Compound & Space group & Theory & one-dimensional r.m.s. amplitude of vibration of gold atoms at 0 K [Å] & one-dimensional r.m.s. amplitude of vibration of aluminum atoms at 0 K [Å] & one-dimensional r.m.s. amplitude of vibration of oxygen atoms at 0 K [Å] \\
\hline
2H-AuAlO2 & P63/mmc & r2SCAN & 0.029 & 0.042 & 0.049 \\